DFT results

- Ir₃PtGa₄ (P4/mmm, No. 123): DFT-PBEsol near-Fermi-level density of states (DOS, window half-width ≈ 0.4 eV) 0.260 states/eV per atom
- MoGeO₄(1 1 0) (I4₁md, No. 109), 6.8 Å thick: DFT-HSE06 net magnetization 0.00 Bohr magnetons per atom
- orthorhombic perovskite LaGaO₃, substitutional In impurity at the Ga site, 1 out of 8: DFT-HSE06 substitution energy E_sub 1.46 eV
- Cs₂SnCl₄Br₂ (I4/mmm, No. 139), substitutional Te impurity at the Cl site, 1 out of 16: DFT-PBEsol substitution energy E_sub 2.84 eV
- ZrCo₅ (F-43m, No. 216), substitutional Au impurity at the Co site (16-fold site), 1 out of 20: DFT-r2SCAN a 6.752 Å, mean distance between the dopant and its 16 nearest neighbours 2.852 Å, relative change in volume per atom 1.599 %
- RhPdAs(10-10) (P-62m, No. 189), 5.6 Å thick: MACE-MPA-0 (machine-learned potential) surface formation energy 1.22 J/m2
- Zr₂Pt₃Se₁₀ (P-3m1, No. 164), neutral Zr vacancy, supercell of 45 atoms: DFT-r2SCAN near-Fermi-level density of states (DOS, window half-width ≈ 0.4 eV) 0.297 states/eV per atom
- CaAg₂ (Imma, No. 74), substitutional Y impurity at the Ca site, 1 out of 8: DFT-r2SCAN substitution energy E_sub 0.10 eV